According to BEEF-vdW on rescaled rev-vdW-DF2 geometries, Pd_Co in CoSi(100) (Co/Si-terminated, site depth 0.1 Å) (remark: the same calculation in rev-vdW-DF2 missed its lab check on pure metals; the clean slab may be magnetic) has a Pd_Co defect formation energy (μ_Pd from solid Pd, μ_Co from ferromagnetic bulk Co) of -0.55 eV.